Simulation summary

Compound & Symmetry & Case & Method & Remark & Result \\
\hline
Ge$_{4}$S$_{2}$SeTe & R3m & (11-20) surface, 9.8 Å thick & r2SCAN+SOC & doubtful: it includes the strain energy of another functional's geometry & surface formation energy 0.23 J/m² \\
TiRu$_{5}$Si$_{4}$ & P4/mmm & (101) surface, 5.8 Å thick & HISS & - & near-Fermi-level density of states (DOS, window half-width ≈ 0.2 eV) 0.346 states/eV per atom \\